DFT results

Compound  Space group  Theory  Remark  E_mix (ref. Ga₄TeSeS₂ and In₄TeSeS₂, both Cm) [meV per atom]
InGa3TeSeS2  Cm  SCAN  doubtful: it includes the strain energy of another functional's geometry  21.29